MS-PBEl run on Sn2Ge2SSe3 (I4/mmm), under 4 GPa finished: reflectivity at 589 nm = 66.18 %, index of refraction at 589 nm = 4.889, k (589 nm) = 4.812, index of refraction at 193 nm = 0.995, k (193 nm) = 1.653
PBEsol run on Ag2HgSnS2Se2 (Cm) finished: reflectivity at 589 nm = 27.28 %, index of refraction at 589 nm = 2.764, index of refraction at 193 nm = 1.981, k (193 nm) = 1.812
SG4 run on CaYPd4Si2P2 (P4mm), uniaxially strained by +3% along [110], zero transverse strain finished: reflectivity at 589 nm = 47.18 %, index of refraction at 589 nm = 2.692, k (589 nm) = 2.599, index of refraction at 193 nm = 1.839, k (193 nm) = 1.754
OFR2 run on ScB3N4 (Amm2), ordered Ima2 structure finished: reflectivity at 589 nm = 22.30 %, index of refraction at 589 nm = 2.786, k (589 nm) = 0.097, index of refraction at 193 nm = 2.478
r2SCAN run on TiMoNiCo5 (Pmm2) (remark: doubtful) finished: reflectivity at 589 nm = 61.72 %, index of refraction at 589 nm = 4.711, k (589 nm) = 4.075, index of refraction at 193 nm = 0.882, k (193 nm) = 2.252
PBEsol run on La5As4Bi (I4/mmm), -1% uniaxial strain along [110] finished: reflectivity at 589 nm = 35.05 %, index of refraction at 589 nm = 3.127, k (589 nm) = 1.492, index of refraction at 193 nm = 1.298, k (193 nm) = 2.288
HSE06+BSE run on ZnHfO3 (Pnma) finished: reflectivity at 589 nm = 13.18 %, index of refraction at 589 nm = 2.140
PBEsol run on CuTlS2 (P-4m2) finished: reflectivity at 589 nm = 28.14 %, index of refraction at 589 nm = 2.471, k (589 nm) = 1.306, index of refraction at 193 nm = 1.763, k (193 nm) = 1.616
OFR2 run on AuZn5 (F-43m) finished: reflectivity at 589 nm = 77.03 %, index of refraction at 589 nm = 3.020, index of refraction at 193 nm = 0.641, k (193 nm) = 1.834
r2SCAN+D3(BJ) run on Hf3SnSe8 (R-3m) finished: reflectivity at 589 nm = 36.38 %, index of refraction at 589 nm = 3.447, k (589 nm) = 1.377, index of refraction at 193 nm = 2.203, k (193 nm) = 2.004
TM run on NaCl-type SnTe finished: reflectivity at 589 nm = 70.92 %, index of refraction at 589 nm = 3.044, k (589 nm) = 5.050, index of refraction at 193 nm = 1.302, k (193 nm) = 2.256 [experiment: refractive index = 6.5]
PBEsol run on beta′-TaRu, -1.5% [001] uniaxial strain finished: reflectivity at 589 nm = 51.98 %, index of refraction at 589 nm = 4.163, k (589 nm) = 2.832, index of refraction at 193 nm = 1.340, k (193 nm) = 3.224